Computed values

| Compound | Symmetry | Case | Method | Remark | Result |
|---|---|---|---|---|---|
| the aqueous conversion of [Sc(H2PO4)(H2O)5]²⁺ (octahedral, singlet, ligand bound by 1 phosphoryl O, protonated at phosphoryl O ×2) to [Sc(H2PO4)(H2O)7]²⁺ (dodecahedral, singlet, ligand bound by 1 phosphoryl O, protonated at phosphoryl O ×2) | - | balanced by liquid water; ligand, in any protonation state: phosphate | ωB97M-V/SMD//B3LYP-D4 with no outer waters | not checked against measurements | standard Gibbs energy change at 25 °C 20.4 kJ/mol |
| surface decomposition of MoOCl4* to MoOCl3* + Cl* on the Si termination of Mo5Si3(110) | - | - | harmonic transition-state theory on optB88-vdW//rev-vdW-DF2 | the same calculation in rev-vdW-DF2 missed its lab check on barriers; a bond is so stretched that an adsorbate may be little more than its pieces; it probably has a faster way to split | log10 of the backward rate constant in s⁻¹ (300 °C, per site at unit coverages) 1.1 |
| TaNiB2 | Pnma | crystal structure from r2SCAN, cell edges b, a, c in order of increasing length | LAK + Boltzmann transport with a constant mean free path | not checked against measurements | transverse orbital magnetoresistance Δρ/ρ (averaged over three axes, with field times mean free path at 100 T nm) 1.8 %; transverse orbital magnetoresistance Δρ/ρ (averaged over three axes, with field times mean free path at 1000 T nm) 36 %; longitudinal orbital magnetoresistance Δρ/ρ (averaged over three axes, with field times mean free path at 100 T nm) 0.68 %; longitudinal orbital magnetoresistance Δρ/ρ (averaged over three axes, with field times mean free path at 1000 T nm) 14 % |
| W (110), bare | - | reaction SiMe3(NEt2) → SiMe3* + NEt2* (SiMe3(NEt2) = (diethylamino)trimethylsilane), 1.13 nm² surface unit cell | rev-vdW-DF2//r2SCAN+rVV10 | r2SCAN+rVV10 missed its lab check on barriers | activation barrier (from the adsorbed state) 0.74 eV; transition-state energy (relative to the separated reactants) -0.17 eV |